Calculated properties

compound  space group  case  theory  remark  result
Fr2NaAsBr6  Fm-3m  -  PBEsol  -  computed band gap 2.41 eV
Au2Ag7Sn3  Amm2  -  r2SCAN  doubtful  density of states within about 0.4 eV of the Fermi level 0.301 states/eV per atom
TaMnNi3Rh3  Amm2  -  BEEF-vdW  -  volume 13.4 Å³ per atom
HfAs  Cmcm  -  PBEsol  -  density of states within about 0.4 eV of the Fermi level 0.467 states/eV per atom
ordered Al0.125In0.625Ga0.25Te0.5Se0.5  Pm  -  r²SCAN+D4  doubtful: it includes the strain energy of another functional's geometry  energy of formation -0.52 eV per atom
RhCo  P4mm  (110) surface, 5.5 Å film  r2SCAN  -  computed band gap 0.00 eV
ordered Y2Si2.5Ge0.5  C2/m  -  PET-OMAD-S (machine-learned potential)  -  volume 19.7 Å³ per atom
PdNi2Al3  P4/mmm  (101) face, d_slab = 11.1 Å  PBEsol  -  work function 4.48 eV
Al2SeS2  Cc  -  PET-MAD-S 1.6 (machine-learned potential)  -  shear modulus (Hill average) 23.21 GPa; Young's modulus (Hill average) 56.94 GPa; highest zone-centre vibration of the computed cell 498.5 cm⁻¹; energy of mixing from Al2S3 and Al2Se3 in the Imm2 structure 4.232 meV/atom; Poisson's ratio (Hill average) 0.227; longitudinal speed of sound in a polycrystal 4.811 km/s
TiPt7  I4/mmm  (100) face, d_slab = 5.8 Å  PBEsol  -  surface energy 2.43 J/m²
TiNb4Mo5  P4/mmm  (101) face, d_slab = 12.5 Å  r²SCAN+SOC  -  work function 3.77 eV
Ti2Ir3Sn2  R3m  (11-20) face, d_slab = 4.4 Å  BEEF-vdW  -  work function 4.31 eV
Cs2ZnCl2F3  Cmmm  -  PBEsol  -  energy of formation -1.99 eV per atom
K2HgCl4  C2/m  -  PBEsol  -  lowest optical phonon at the zone centre (negative if imaginary) 31.89 cm⁻¹; mean electronic relative permittivity 3.155; long-wavelength refractive index (mean over directions) 1.776
ZrPd4Zn5  P4/mmm  (110) face, d_slab = 4.3 Å  PBEsol  -  surface energy 1.46 J/m²
Mg3Zn4O7  C2/m  Mg_Zn^0 (site 1 of 2), relative to the pure elements, supercell of 42 atoms  mBEEF  doubtful: it includes the strain energy of another functional's geometry  defect formation energy -3.13 eV